Calculated properties

Sn2PtSe2S4 (Cm) / LAK (remark: doubtful: it includes the strain energy of another functional's geometry) / alloy formation enthalpy from the C2/m parent compounds Sn₂PtS₆ and Sn₂PtSe₆: 18.83 meV per atom